Simulation summary

[DFT-r2SCAN] MgCdZnO3 in P3m1: atomic volume = 10.7 Å³/atom
[DFT-r2SCAN] Ti3Ag2Ge3 in C2/m, no spin: atomic volume = 16.5 Å³/atom